| Crystal | Space group | Case | Theory | Remark | Result |
|---|---|---|---|---|---|
| Sc2Ge | P4/nmm | bismuth-for-germanium substitution, 1 in every 8 substituted | r2SCAN meta-GGA | - | mean density of states in a window of roughly ±0.4 eV centred on EF 0.692 states/eV per atom |
| trititanium aluminide (Ti3Al) | I4/mmm | (1 0 0)-oriented surface, film 5.9 angstroms in thickness | r2SCAN meta-GGA | - | mean density of states in a window of roughly ±0.2 eV centred on EF 1.236 states/eV per atom |
| SbSe2 | - | nanosheet | r2SCAN meta-GGA | - | electron work function 5.5 eV |
| TiVMoCo(1 1 0) surface | P4mm | film 6.4 angstroms in thickness | HSE06 hybrid DFT | - | mean density of states in a window of roughly ±0.2 eV centred on EF 0.719 states/eV per atom |
| Sc2Mn2CSi2(1 0 0) surface | I4/mmm | film 5.7 angstroms in thickness | r²SCAN+rVV10 | - | magnetic moment 0.8 μB per atom |
| Nb4Ag3AuIn4 | Imm2 | - | PET-OMat-S (machine-learned potential) | - | VRH shear modulus G 39.64 GPa; modulus of elasticity (Hill average) 105.6 GPa; maximum zone-centre vibrational frequency of the computational cell 186.9 cm-1; energy of mixing ΔE_mix (reference states: NbAuIn and NbAgIn, both in space group P63/mmc) -0.329 meV atom⁻¹; Poisson's ratio from the Hill-averaged bulk and shear moduli 0.331; longitudinal sound velocity vl (polycrystalline) 4.025 km s⁻¹ |
| HgZn4STe4(1 0 0) surface | Imm2 | film 8.5 angstroms in thickness | DFT-LDA | - | IP 5.5 eV |
| ordered Sn0.125Ge0.875 | C2/m | - | GFN1-xTB (tight binding) | - | mean density of states in a window of roughly ±0.4 eV centred on EF 0.067 states/eV per atom |
| Hf3GaC | Cmcm | neutral interstitial hafnium, cell size N_atoms = 30 | r2SCAN meta-GGA | - | mean density of states in a window of roughly ±0.4 eV centred on EF 0.474 states/eV per atom |
| In6GaAlP8 | R3m | neutral P vacancy (site 4 of 8), 48-atom cell | r²SCAN+D3(BJ)-ATM | doubtful: the moment doesn't fit the electron count, so bands are partly filled on this k-mesh | total magnetic moment per cell 0.884 Bohr magnetons; largest single-site spin moment (m_max) 0.118 Bohr magnetons |
| ScZrSnC | P-6m2 | - | revTPSS | - | mean density of states in a window of roughly ±0.4 eV centred on EF 0.356 states/eV per atom |
| wurtz-stannite Cu2HgSiS4 | - | tin-for-sulfur substitution (site 1 of 3), 1 in every 16 substituted | HSE06 hybrid DFT | - | theoretical largest energy gap near the Fermi level 1.148 eV; theoretical electronic gap between occupied and empty levels 1.148 eV |
| PH4I | P4/nmm | antimony-for-phosphorus substitution, 1 in every 8 substituted | rVV10 | - | substitutional energy 1.9 eV |
| V2Mo2Ge3Si5 | Amm2 | manganese-for-vanadium substitution (next to 3 Ge and 7 Si), 1 in every 6 substituted | r2SCAN meta-GGA | - | substitutional energy 1.0 eV |
| ordered Mo0.25W0.75Au2 | Imm2 | - | EAM (force field) | - | bulk modulus B0 166 GPa |
| Sc4Ir2Rh(0001) surface | R-3m | film 7.3 angstroms in thickness | HSE12s | doubtful: it includes the strain energy of another functional's geometry | surface energy per unit area 1.2 J m⁻² |
| CaNi3Cu2 | P6/mmm | - | HISS | - | mean density of states in a window of roughly ±0.4 eV centred on EF 0.358 states/eV per atom |
| Pb10Mg2Te5Se6S | I4mm | - | r2SCAN meta-GGA | - | effective mass of electrons 0.16 m₀ |
| BeY3CrS7 | P63 | neutral Cu interstitial, 24-atom cell, from the pure elements | rVV10 | not the ground state; doubtful: it includes the strain energy of another functional's geometry | E_form 0.9 eV |
| V2MoAu | P4/nmm | - | r2SCAN meta-GGA | - | mean density of states in a window of roughly ±0.2 eV centred on EF 0.743 states/eV per atom |
| In5AlN4P2 | P3m1 | zinc-for-indium substitution (site 5 of 5), 20% Zn-doped | HSE06 hybrid DFT | - | mean density of states in a window of roughly ±0.4 eV centred on EF 0.105 states/eV per atom |
| Ce2NiGa10 | I4/mmm | neutral Ga vacancy (site 1 of 4), 26-atom cell | DFT (PBEsol) | - | mean density of states in a window of roughly ±0.4 eV centred on EF 1.595 states/eV per atom; largest single-site spin moment (m_max) 0.564 Bohr magnetons |
| Ti2Al | P63/mmc | neutral titanium monovacancy (14-fold site), Al-rich environment, 36 atoms per supercell | r2SCAN meta-GGA | - | E_form 1.8 eV |
| HfPt3Se5Te3 | P3m1 | - | rVV10 | - | mean density of states in a window of roughly ±0.4 eV centred on EF 0.343 states/eV per atom |
| Ga3Al2N4P | Cm | neutral phosphorus antisite on the gallium site (site 3 of 3), 30-site supercell, all Δμ = 0 relative to the elemental phases | HSE06 hybrid DFT | - | E_form 2.8 eV |
| Ba3MoWO9 | R3c | - | r2SCAN meta-GGA | - | mh* (harmonic average over directions) 4.671 m₀; energy of mixing ΔE_mix (reference states: Ba3W2O9 and Ba3Mo2O9, both in space group R-3c) -1.214 meV atom⁻¹ |
| HfZrSi2 | P4/mmm | (110) surface, 8.0 Å film | r2SCAN meta-GGA | doubtful | mean density of states in a window of roughly ±0.2 eV centred on EF 0.302 states/eV per atom |
| PbClI | P4/nmm | (100) surface, 7.1 Å film | HSE06 hybrid DFT | - | theoretical E_gap 3.3 eV |
| Hf6InN | R-3 | phosphorus-for-nitrogen substitution, 1 in every 4 substituted | HSE06 hybrid DFT | - | mean density of states in a window of roughly ±0.4 eV centred on EF 0.582 states/eV per atom |
| Heusler FeCo2Ga | - | germanium-for-iron substitution, 1 in every 8 substituted | r2SCAN meta-GGA | - | mean density of states in a window of roughly ±0.4 eV centred on EF 0.467 states/eV per atom; spin polarisation of the electronic states near the Fermi level -16.11 %; total magnetic moment per cell 37.35 Bohr magnetons; largest single-site spin moment (m_max) 2.981 Bohr magnetons |
| NiAlNO | P4/nmm | (100) surface, 7.1 Å film | HSE06 hybrid DFT | - | theoretical E_gap 0.0 eV |
| NbSeI3 | C2/c | arsenic-for-selenium substitution, 1 in every 8 substituted | vdW-DF2 | - | total magnetic moment per cell 1 Bohr magnetons; largest single-site spin moment (m_max) 0.371 Bohr magnetons |